Computed values

When RuCoAl2 [P4/mmm] (+2% uniaxial strain along [110], other dimensions held) is calculated with GGA-PBEsol, the D(E) averaged from about 0.2 eV below to about 0.2 eV above EF is 0.616 states/eV per atom, the avg. Fermi velocity vF is 3.933 10⁵ m/s, the E_strained − E_unstrained is 4.790 meV/atom and the uniaxial tensile stress (negative in compression) is 6.218 GPa.

When PdSi [Pm-3m] (P = 1.5 GPa) is calculated with WC, the D(E) averaged from about 0.2 eV below to about 0.2 eV above EF is 0.331 states/eV per atom and the avg. Fermi velocity vF is 9.367 10⁵ m/s.

When Ge7C [Amm2] is calculated with GGA-PBEsol, the D(E) averaged from about 0.2 eV below to about 0.2 eV above EF is 0.140 states/eV per atom.

When Pb2RuNbO6 [P4/mmm] is calculated with r²SCAN, the D(E) averaged from about 0.2 eV below to about 0.2 eV above EF is 0.223 states/eV per atom, the spin polarization around the Fermi energy is -82.40 % and the max. atomic spin moment ms is 0.871 μB.

We ran GGA-PBE on SrEu3O4 [Pm-3m] and found that its D(E) averaged from about 0.2 eV below to about 0.2 eV above EF is 0.564 states/eV per atom, its spin polarization around the Fermi energy is 85.20 %, its Voigt–Reuss–Hill shear modulus is 61.66 GPa, its E_VRH is 151.3 GPa, its elastic stiffness coefficient c11 is 187.4 GPa and its elastic stiffness coefficient c12 is 44.96 GPa.

We ran GGA-PBE on Bi2FeAlO6 [P4/mmm] and found that its D(E) averaged from about 0.2 eV below to about 0.2 eV above EF is 0.323 states/eV per atom, its spin polarization around the Fermi energy is -58.11 % and its max. atomic spin moment ms is 2.150 μB.

When FeNi3Si2 [P-3m1] is calculated with WC, the D(E) averaged from about 0.2 eV below to about 0.2 eV above EF is 0.581 states/eV per atom, the spin polarization around the Fermi energy is -8.49 % and the max. atomic spin moment ms is 0.985 μB.

We ran r²SCAN on B2 ScAl [Pm-3m] and found that its D(E) averaged from about 0.2 eV below to about 0.2 eV above EF is 0.378 states/eV per atom and its avg. Fermi velocity vF is 4.976 10⁵ m/s.